DFT results

RPBE ΔSCF on r2SCAN+rVV10 geometries gives a Mo atom (in C10H24MoN3; bonded to 3 N, and to 2 Mo of the surface) of reacted Mo(NtBu)2(NMe2)2 (split into C10H24MoN3 (on Mo) and C2H6N (on Mo)) on bare Mo(110) (coverage 0.65 per nm²) (remark: its lab check passed, but had no case like this; other products may be lower; less sure for a transition metal in a compound) a Mo 3d5/2 core-electron binding energy (CEBE) from EF on a scale anchored to one measured line of 228.27 eV and an EB(Mo 3d5/2) − EB(substrate Mo 3d5/2) of 0.38 eV.